DFT results

Q: What does HSE06 on r²SCAN geometries give for an O atom (bonded to 2 In and 2 Zn; to 1 In and 2 Zn without the defect; 3.78 Å from the defect) at interstitial H (charge -1; as a hydroxyl; nearest metals Ga at 2.5 Å, Zn at 2.7 Å, In at 2.8 Å, In at 3.1 Å and In at 3.1 Å) in reduced-density amorphous InGaZnO₄ (ρ = 4.75 g cm⁻³) (remark: such values missed their lab check; a learned potential made the glass; metals trap two of the electrons, and in HSE06 such forms are almost never as stable as charge +1; includes a lasting rearrangement of the glass)?
A: The ¹⁷O quadrupolar coupling constant C_Q is -1.16 MHz.